Calculated properties

montroydite (mercury(II) oxide) (space group #62) (under +3.38% shear between [100] and [001]) was studied in HSE06+D3 (remark: without LO-TO splitting), where its highest optical phonon frequency at Γ equals 621 cm⁻¹.

Within PET-OMAD-S (machine-learned potential), GaAlAsSb (space group P3m1) (remark: without LO-TO splitting) is found to have a highest optical phonon frequency at Γ of 348 cm⁻¹.

manganese metastannate (MnSnO3) (space group #148) (lattice parameters set to MgSnO3 values) was studied in rigid-ion Morse (force field) (remark: without LO-TO splitting), where its highest optical phonon frequency at Γ equals 782 cm⁻¹.

Sr2Ca2Pb2P2BiSb (space group #8) was studied in DFT-r2SCAN (remark: without LO-TO splitting), where its highest optical phonon frequency at Γ equals 244 cm⁻¹.

PtSBr2 (space group #11) was studied in r2SCAN+rVV10 (remark: without LO-TO splitting), where its highest optical phonon frequency at Γ equals 395 cm⁻¹.

Within DFT-r2SCAN, Sb2OSeS (space group #1) (remark: without LO-TO splitting) is found to have a highest optical phonon frequency at Γ of 589 cm⁻¹.

Within DFT-PBEsol, LaAgO3 (space group #40) (lattice parameters set to LaCuO3 values) (remark: without LO-TO splitting) is found to have a highest optical phonon frequency at Γ of 671 cm⁻¹.

Nb2V3Fe (space group #166) was studied in DFT-r2SCAN (remark: without LO-TO splitting), where its highest optical phonon frequency at Γ equals 408 cm⁻¹.

Within DFT-PBEsol, TiPtHg (space group #129) (under +1.2% shear between [100] and [001]) (remark: without LO-TO splitting) is found to have a highest optical phonon frequency at Γ of 263 cm⁻¹.

Within Stillinger-Weber (force field), CdZn3S3Te (space group #156) (uniaxially strained by -0.75% along [1-100]) (remark: without LO-TO splitting) is found to have a highest optical phonon frequency at Γ of 443 cm⁻¹.

Sc3Ti3Ru2Al4 (space group I4/mmm) (+6.75% shear strain between [100] and [001]) was studied in DFT-r2SCAN (remark: without LO-TO splitting), where its highest optical phonon frequency at Γ equals 372 cm⁻¹.

Within PET-OMAD-S (machine-learned potential), Ti2MoGa (space group #123) (remark: without LO-TO splitting) is found to have a highest optical phonon frequency at Γ of 299 cm⁻¹.

W3Mo3Ru2 (space group #115) was studied in PET-OMat-S (machine-learned potential) (remark: without LO-TO splitting), where its highest optical phonon frequency at Γ equals 246 cm⁻¹.

Within MACE-MPA-0 (machine-learned potential), Nb4B2SnTe (space group #187) (uniaxially strained by -2.4% along [11-20]) (remark: without LO-TO splitting) is found to have a highest optical phonon frequency at Γ of 480 cm⁻¹.

Within DFT-PBEsol, CoPdAg2In (space group #156) ((0001) biaxial strain, ε = +0.8%) (remark: without LO-TO splitting) is found to have a highest optical phonon frequency at Γ of 207 cm⁻¹.

Within DFT-r2SCAN, MnGa (space group P213) (at 5 GPa) (remark: without LO-TO splitting) is found to have a highest optical phonon frequency at Γ of 273 cm⁻¹.

Ca2Ag2Al (space group #71) was studied in DFT-PBEsol (remark: without LO-TO splitting), where its highest optical phonon frequency at Γ equals 266 cm⁻¹.

TaGaP (space group #129) (lattice parameters set to TaSiP values) was studied in DFT-HSE06 (remark: without LO-TO splitting), where its highest optical phonon frequency at Γ equals 373 cm⁻¹.

Within DFT-PBEsol, BeHg3S2Se2 (space group Fmm2) (remark: without LO-TO splitting) is found to have a highest optical phonon frequency at Γ of 522 cm⁻¹.

Within DFT-HSE06, SrAg4P2 (space group R-3m) (remark: without LO-TO splitting) is found to have a highest optical phonon frequency at Γ of 236 cm⁻¹.

tungsten monosulfide (WS) (space group #109) was studied in DFT-r2SCAN (remark: without LO-TO splitting), where its highest optical phonon frequency at Γ equals 413 cm⁻¹.

Within DFT-HSE06, LaYP2 (space group P4/mmm) (remark: without LO-TO splitting) is found to have a highest optical phonon frequency at Γ of 275 cm⁻¹.

Within DFT-r2SCAN, MnAl (space group Pm-3m) (remark: without LO-TO splitting) is found to have a highest optical phonon frequency at Γ of 313 cm⁻¹.

Cd3HgTe4 (space group #160) was studied in DFT (LDA) (remark: without LO-TO splitting), where its highest optical phonon frequency at Γ equals 164 cm⁻¹.

BeZnGe2Bi4 (space group #82) was studied in DFT-PBEsol (remark: without LO-TO splitting), where its highest optical phonon frequency at Γ equals 431 cm⁻¹.

RbIrTe2 (space group #164) was studied in PET-OMAD-S (machine-learned potential) (remark: without LO-TO splitting), where its highest optical phonon frequency at Γ equals 174 cm⁻¹.

Within DFT-PBEsol, RuCoPbO6 (space group #149) (pressurized to 8 GPa) (remark: doubtful; without LO-TO splitting) is found to have a highest optical phonon frequency at Γ of 670 cm⁻¹.

CaNiAlSi2 (space group #119) (lattice parameters set to CaPdAlSi2 values) was studied in DFT-r2SCAN (remark: without LO-TO splitting), where its highest optical phonon frequency at Γ equals 392 cm⁻¹.

BaPdGe3 (space group #107) was studied in DFT-HSE06 (remark: without LO-TO splitting), where its highest optical phonon frequency at Γ equals 192 cm⁻¹.

Within vdW-DF-cx, Ca2Cu2SiGe (space group P-6m2) (remark: doubtful: it relaxed to a cell whose proportions differ from the given one's by over 8%; without LO-TO splitting) is found to have a highest optical phonon frequency at Γ of 295 cm⁻¹.

ZnHgS2 (space group Pmn21) (+1.5% biaxial strain in the (001) plane) was studied in DFT-PBEsol (remark: without LO-TO splitting), where its highest optical phonon frequency at Γ equals 314 cm⁻¹.

In experiments on unstrained InSe (γ (3R), R3m), the highest zone-centre phonon is 225 cm⁻¹ (single crystal, A1 nonpolar mode, Raman scattering). gamma-indium monoselenide ((0001) biaxial strain, ε = -1.2%) was studied in r2SCAN+D3(BJ) (remark: without LO-TO splitting), where its highest optical phonon frequency at Γ equals 234 cm⁻¹.